Simulation summary

Formula, Space group, System, Theory, Total spin population on the In atoms [electrons], Total spin population on the O atoms [electrons], Total spin population on the Os atoms [electrons]
bixbyite In2O3, Ia-3, "Os(In) defect, charge +3, spin 1, on the In site with 6 O at a mean 2.19 Å, about C2 symmetry", DD-PBE0 on HSE06 geometries, 0.05, 0.65, 1.30